First-principles data

## orthorhombic MgRuGa [Pmmm], +2.4% isotropic strain within the (100) plane
DFT-PBEsol results
density of states within about 0.2 eV of the Fermi energy: 0.691 states/eV per atom
average band velocity magnitude at E$_{F}$: 4.118 10⁵ m/s
energy relative to the unstrained structure: 8.739 meV/atom
mean in-plane stress σ$_{∥}$ (positive = tensile): 2.914 GPa

## tetragonal LaAu$_{2}$ZnGa [I$\bar{4}$m2], in the SrAu$_{2}$ZnGa lattice
hybrid DFT (HSE06) results
density of states within about 0.2 eV of the Fermi energy: 0.558 states/eV per atom

## WB2 [Pmmn]
DFT (LDA) results
density of states within about 0.2 eV of the Fermi energy: 0.150 states/eV per atom

## L21 MnCo$_{2}$Si, +4.5% isotropic strain within the (110) plane
hybrid DFT (HSE06) results
density of states within about 0.2 eV of the Fermi energy: 0.363 states/eV per atom
electron spin polarization in an energy window around E$_{F}$: -7.85 %
maximum local spin moment: 3.611 μB
energy relative to the unstrained structure: 46.37 meV/atom
mean in-plane stress σ$_{∥}$ (positive = tensile): 12.02 GPa
expt.: unstrained MnCo2Si (L21, Fm-3m): ordered moment = 3.6 μB (for Mn)